First-principles data

[DFT-PBEsol] In2HfBr2I4 (C2/m, monoclinic): calculated energy gap = 1.76 eV
[DFT-HSE06] Mn3Sn (P63/mmc), at 4 GPa: calculated energy gap = 0.00 eV
[DFT-PBEsol] CrCo2PdN (P4/mmm, tetragonal): calculated energy gap = 0.00 eV
[HSE06+D3(BJ)] C14H4Te12 (P-1, triclinic), at 3 GPa (remark: doubtful): calculated energy gap = 0.31 eV
[DFT-r2SCAN] Pt2Mo-type VNi2 (Immm): calculated energy gap = 0.00 eV
[DFT-HSE06] SiSn (P4122), +1.8% shear strain between [100] and [001]: calculated energy gap = 0.43 eV
[DFT-PBEsol] TiCo4Ge3 (I4/mmm, tetragonal): calculated energy gap = 0.00 eV
[DFT-r2SCAN] Mg8SeTe7 (Fmm2, orthorhombic), +1.5% biaxial strain in the (100) plane: calculated energy gap = 2.75 eV
[HSEsol] AgTi4 (R-3m, rhombohedral): calculated energy gap = 0.00 eV
[r2SCAN+D3(BJ)] C11H6ClO3P (P-1, triclinic), at 3 GPa: calculated energy gap = 2.43 eV
[DFT-HSE06] WMo3P6Sb2 (Cm): calculated energy gap = 0.00 eV
[DFT-PBEsol] ScGaAl2N4 (C2/m): calculated energy gap = 1.75 eV
[DSH] KH2I (P21/m, monoclinic): calculated energy gap = 7.56 eV
[TPSS] Hf2TiS2Se4 (P-3m1, trigonal): calculated energy gap = 0.00 eV
[HSE06@PBE] In5Ga3Se8 (P3m1, trigonal): calculated energy gap = 1.10 eV
[WC] Ti3Sn (Pm-3m, cubic): calculated energy gap = 0.00 eV